We ran PBEsol on LuNbO4 (lutetium niobate) [#50] (remark: doubtful) and found that its directionally averaged hole effective mass (harmonic mean) is 1.787 m_0. When MoSi2-type Au2Al [I4/mmm] (-0.5% biaxial strain in the (001) plane) is calculated with LDA, the V/N is 15.8 A^3/atom. When Hg6S5Se [#157] is calculated with PET-OMat-S (machine-learned potential), the lowest zone-center optical phonon frequency (negative if imaginary) is 25.07 cm⁻¹. When HgSbP [#8] (-1.6% uniaxial deformation along [010]) is calculated with r2SCAN+D3(BJ), the V/N is 28.1 A^3/atom. When SnHfGe2O8 [#35] is calculated with r²SCAN, the electron effective mass is 0.30 m_0. When RuW (phase not stated) is measured, the band gap is 0 eV (a metal, no gap). When RuW [#51] is calculated with LDA, the computed band gap is 0.00 eV. We ran HSE06 on HgZn3Ba4As4 [#1] (lattice parameters set to Ca4Zn3HgAs4 values) and found that its computed direct gap Eg,dir is 0.780 eV. We ran HSE06 on RbLiPtF6 [P312] and found that its computed band gap is 4.98 eV. In experiments on unstrained BP (F-43m), the band gap is 2.1 eV (indirect). When wurtzite boron phosphide (+3% uniaxial deformation along [11-20]) is calculated with r²SCAN, the computed band gap is 0.81 eV. We ran PBEsol on CaMgAg [I4mm] (remark: without LO-TO splitting) and found that its highest optical phonon frequency at Γ is 230 cm⁻¹. When In3AlP3As [#6] is calculated with SG4, the V/N is 24.5 A^3/atom. We ran MACE-MPA-0 (machine-learned potential) on IrMoZrHf [#99] and found that its lowest zone-center optical phonon frequency (negative if imaginary) is 84.98 cm⁻¹. We ran HSE06 on Cr2La2O3S2 [#139] (remark: not the ground state) and found that its V/N is 16.7 A^3/atom. When AcLi2BS4 [#121] is calculated with PET-OMat-S+D3(BJ) (machine-learned potential), the bulk modulus K is 71 GPa. When KYIn2I2Cl4 [P1] is calculated with BEEF-vdW, the E_form is -1.66 eV/atom. We ran HSE06 on In3GaAl3Sb7 [R3m] and found that its computed direct gap Eg,dir is 0.602 eV. When CuAgBa2Sb2 [#187] is calculated with HSE06, the elastic modulus C13 is 21.59 GPa, the elastic modulus C33 is 60.25 GPa, the elastic modulus C44 is 26.86 GPa, the Hill-averaged Poisson ratio is 0.221, the longitudinal wave speed cL in a polycrystal is 3.655 km s⁻¹ and the polycrystalline transverse sound velocity is 2.188 km s⁻¹. When InRh2Mg [#123] is calculated with HSE06 (remark: without LO-TO splitting), the highest optical phonon frequency at Γ is 288 cm⁻¹. We ran BEEF-vdW on Ga4Au4ZrHfBa2 [#44] and found that its E_form is -0.57 eV/atom. We ran PET-MAD-S 1.6 (machine-learned potential) on W2TaN3 [#8] and found that its E_form is -0.55 eV/atom. When Li2NaAs [#160] is calculated with HSE06, the electron effective mass is 0.17 m_0. We ran HSE06 on Na2HgSiSSe3 [Cm] and found that its computed direct gap Eg,dir is 2.174 eV and its directionally averaged hole effective mass (harmonic mean) is 0.930 m_0. When GaRuSr2N [#123] is calculated with PBEsol, the V/N is 21.2 A^3/atom. When ZnHf4O2S [#187] is calculated with MS-PBEl (remark: doubtful: it includes the strain energy of another functional's geometry), the E_form is -1.34 eV/atom. When Au4RbKCs2Se4 [#44] (+2% uniaxial deformation along [100]) is calculated with r²SCAN, the a-axis lattice constant is 7.134 Å, the b-axis lattice constant is 13.75 Å, the cell length c is 8.602 Å, the D_calc is 5.882 g cm⁻³, the ⟨dNN⟩ is 2.803 Å and the smallest first-neighbour distance of selenium is 2.432 Å. We ran PBEsol on SnRu2Zr [#225] (-1% (001) biaxial strain) and found that its lowest zone-center optical phonon frequency (negative if imaginary) is 187.5 cm⁻¹. When wolframite-type gallium niobate is calculated with PBEsol, the static relative permittivity is 26.4. When TiZrSi2 [#38] is calculated with PBEsol, the electrical resistivity at 300 K is 14.3 μΩ-cm. We ran PBEsol on BaAg3In [I4mm] and found that its D(E) averaged from about 0.2 eV below to about 0.2 eV above EF is 0.459 states/eV per atom. When Sn2VS2Se4 [#156] is calculated with r2SCAN+rVV10, the magnetization M is 0.11 μ_B/atom. We ran PBEsol on MoV2TiO6 [#146] (+2.4% (11-20) biaxial strain) (remark: doubtful: two programs disagree under PBEsol) and found that its ΔE vs. the undeformed cell is 10.04 meV per atom. We ran HSE06 on InLa2MgN [#123] and found that its D(E) averaged from about 0.2 eV below to about 0.2 eV above EF is 0.193 states/eV per atom, its arithmetic mean of the Voigt and Reuss shear moduli is 46.87 GPa, its VRH-averaged elastic modulus E is 115.5 GPa, its elastic modulus C11 is 146.1 GPa, its elastic modulus C12 is 28.84 GPa and its elastic modulus C13 is 53.64 GPa.